DFT results

According to r²SCAN, the C(i)–O(i) center in 4H-SiC (P6_3mc, No. 186) (4H polytype, charge +2, Cs symmetry) (remark: further local modes may be missing) has a ⟨d(C–C)⟩ over 2 C neighbors of the defect C of 1.409 Å, a d(O–C) at the defect of 1.462 Å and a net spin magnetic moment of 0 μB.